First-principles data

With PBEsol, we obtain for Mg2Sb2S4BrCl (space group Cm) (remark: without LO-TO splitting) a highest-frequency Γ mode without LO–TO splitting of 348 cm^-1. With PBEsol, we obtain for ScRhNiCd (space group F-43m) (remark: without LO-TO splitting) a highest-frequency Γ mode without LO–TO splitting of 226 cm^-1. With r2SCAN+D3(BJ), we obtain for GaSeH (space group P1) (remark: doubtful: the differences between the cells may be largely numerical noise or rounding; without LO-TO splitting) a highest-frequency Γ mode without LO–TO splitting of 4361 cm^-1. Calculations on TiCuAl2 (space group P4/mmm) with PBEsol (remark: without LO-TO splitting) yield a highest-frequency Γ mode without LO–TO splitting of 382 cm^-1. With r2SCAN, we obtain for In2Al5As4Sb3 (space group R3m) (remark: without LO-TO splitting) a highest-frequency Γ mode without LO–TO splitting of 369 cm^-1. Calculations on BeCd4Se5 (space group I-4) with PET-OMat-S+D3(BJ) (machine-learned potential) (remark: without LO-TO splitting) yield a highest-frequency Γ mode without LO–TO splitting of 458 cm^-1. With r2SCAN, we obtain for GaNbO4 (space group I-4) (+2% uniaxial strain along [110]) (remark: without LO-TO splitting) a highest-frequency Γ mode without LO–TO splitting of 1027 cm^-1. With PBEsol, we obtain for Ba3AlO4F (space group I4/mcm) (remark: without LO-TO splitting) a highest-frequency Γ mode without LO–TO splitting of 686 cm^-1. Calculations on Hg3Zn2Se2Te3 (space group Imm2) with Stillinger-Weber (force field) (remark: without LO-TO splitting) yield a highest-frequency Γ mode without LO–TO splitting of 307 cm^-1. With optPBE-vdW, we obtain for Sn3Pb2Si3 (space group P3m1) (remark: without LO-TO splitting) a highest-frequency Γ mode without LO–TO splitting of 299 cm^-1. Calculations on ZrPt2S2Se4 (space group P3m1) (+1.5% shear strain between [11-20] and [1-100]) with rVV10 (remark: without LO-TO splitting) yield a highest-frequency Γ mode without LO–TO splitting of 299 cm^-1. Calculations on YAu2In2 (space group I4/mmm) with PET-OMat-S (machine-learned potential) (remark: without LO-TO splitting) yield a highest-frequency Γ mode without LO–TO splitting of 167 cm^-1. With PBEsol, we obtain for MgCd2Be2Te5 (space group I-4m2) (remark: without LO-TO splitting) a highest-frequency Γ mode without LO–TO splitting of 460 cm^-1. Calculations on MgAg4Sn (space group F-43m) with MACE-MPA-0 (machine-learned potential) (remark: without LO-TO splitting) yield a highest-frequency Γ mode without LO–TO splitting of 216 cm^-1. With PBEsol, we obtain for YSc2AlN4 (space group R-3m) (+1.6% equibiaxial strain in (10-10)) (remark: without LO-TO splitting) a highest-frequency Γ mode without LO–TO splitting of 652 cm^-1. With PBEsol, we obtain for Ba2Cu2Cd2S5 (space group C2/m) (+2% axial strain along [001] at fixed cross-section) (remark: without LO-TO splitting) a highest-frequency Γ mode without LO–TO splitting of 294 cm^-1. With PBEsol, we obtain for In3Zn (space group Pm-3m) (remark: without LO-TO splitting) a highest-frequency Γ mode without LO–TO splitting of 127 cm^-1. Calculations on SrTiN2 (space group P4/nmm) with r2SCAN (remark: without LO-TO splitting) yield a highest-frequency Γ mode without LO–TO splitting of 827 cm^-1. With PBEsol, we obtain for Cs2ZnSnCl6 (space group Fm-3m) (remark: without LO-TO splitting) a highest-frequency Γ mode without LO–TO splitting of 271 cm^-1. With PBEsol+D3(BJ), we obtain for PF3 (space group Ama2) (at 0.5 GPa) (remark: without LO-TO splitting) a highest-frequency Γ mode without LO–TO splitting of 793 cm^-1. Calculations on Ni2Se (space group Cmcm) with rVV10 (remark: without LO-TO splitting) yield a highest-frequency Γ mode without LO–TO splitting of 279 cm^-1. Calculations on ZrSi2 (space group Cmcm) (at 9 GPa) with PET-OMat-S (machine-learned potential) (remark: without LO-TO splitting) yield a highest-frequency Γ mode without LO–TO splitting of 456 cm^-1. Calculations on Cu2ZnBr4 (space group P-42m) (at 3 GPa) with PBEsol+D3(BJ)-ATM (remark: without LO-TO splitting) yield a highest-frequency Γ mode without LO–TO splitting of 237 cm^-1. Calculations on LaPtSb (space group F-43m) with r2SCAN (remark: without LO-TO splitting) yield a highest-frequency Γ mode without LO–TO splitting of 152 cm^-1.